Simulation summary

| crystal | space group | method | remark | formation energy referenced to the Cm phases of La2TaAsO8 and Lu2TaAsO8 [meV/atom] |
|---|---|---|---|---|
| monoclinic TaLuLaAsO8 | Cm | DFT (PBEsol) | doubtful: the cell and its end members may not have kept one structure | 7.465 |